First-principles data

triclinic Ti9O2N8 (P-1, triclinic) was studied in DFT (r2SCAN), where its density equals 5.11 g/cm³, its energy above competing phases equals 47 meV/atom, its cohesive energy equals 6.65 eV/atom and its states at Fermi level equals 0.38 per eV per atom.

When Mn5O8 (monoclinic, C2/m) is measured, the density is 4.85 g/cm³ (293 K). Within r2SCAN+U, Mn5O8 (P4332) is found to have a density of 4.63 g/cm³ and an energy above competing phases of 45 meV/atom.

Ca2Tl2In2N (P-3m1) was studied in DFT (r2SCAN), where its density equals 6.96 g/cm³, its energy above competing phases equals 99 meV/atom, its cohesive energy equals 3.01 eV/atom and its states at Fermi level equals 0.43 per eV per atom.

Within DFT (r2SCAN), monoclinic HfY5N6 (C2/m, monoclinic) is found to have a density of 6.99 g/cm³, an energy above competing phases of -14 meV/atom, a cohesive energy of 6.62 eV/atom and a states at Fermi level of 0.12 per eV per atom.

Within r2SCAN+rVV10, orthorhombic Zr6CsSi6Te4Se2I (Cmcm, orthorhombic) is found to have a density of 5.70 g/cm³, an energy above competing phases of 21 meV/atom, a cohesive energy of 5.20 eV/atom and a states at Fermi level of 0.15 per eV per atom.

rhombohedral V3LiO4 (R-3m, rhombohedral) was studied in DFT (r2SCAN), where its density equals 4.95 g/cm³, its energy above competing phases equals 62 meV/atom, its cohesive energy equals 5.74 eV/atom and its states at Fermi level equals 0.26 per eV per atom.

monoclinic Pt3FeSb3As3Te2 (P2_1, monoclinic) was studied in r2SCAN+rVV10, where its density equals 10.15 g/cm³, its energy above competing phases equals 52 meV/atom and its cohesive energy equals 4.19 eV/atom.

tetragonal Ta7Ba2O9S (P4/nmm, tetragonal) was studied in DFT (r2SCAN), where its density equals 10.34 g/cm³, its energy above competing phases equals 65 meV/atom, its cohesive energy equals 7.10 eV/atom and its states at Fermi level equals 0.14 per eV per atom.

Within DFT (r2SCAN), BaPdS (P63/mmc) is found to have a density of 6.47 g/cm³ and a cohesive energy of 4.45 eV/atom.

AlHfBO5 (C2/c) was studied in DFT (r2SCAN), where its density equals 6.91 g/cm³ and its cohesive energy equals 6.97 eV/atom.

Within DFT (r2SCAN), BaHfSeS2 (Pnma) is found to have a density of 5.94 g/cm³, an energy above competing phases of 29 meV/atom and a cohesive energy of 5.43 eV/atom.

Within r2SCAN+rVV10, HfCdB (P-3m1) is found to have a density of 10.77 g/cm³, an energy above competing phases of 8 meV/atom, a cohesive energy of 5.35 eV/atom and a states at Fermi level of 0.21 per eV per atom.

Within DFT (r2SCAN), tetragonal AgPtW (P4/nmm, tetragonal) is found to have a density of 16.83 g/cm³, an energy above competing phases of 54 meV/atom, a cohesive energy of 5.63 eV/atom and a states at Fermi level of 0.40 per eV per atom.

Cu4FeIn3Te8 (P-4) was studied in DFT (r2SCAN), where its density equals 5.93 g/cm³ and its cohesive energy equals 3.14 eV/atom.

monoclinic sodium trivanadate (P2_1/m, monoclinic) was studied in r2SCAN+rVV10, where its density equals 3.32 g/cm³, its energy above competing phases equals 26 meV/atom and its cohesive energy equals 5.73 eV/atom.

Within DFT (r2SCAN), GaZr4Sn3Te4 (P-42m) is found to have a density of 7.56 g/cm³, an energy above competing phases of -5 meV/atom, a cohesive energy of 4.49 eV/atom and a states at Fermi level of 0.23 per eV per atom.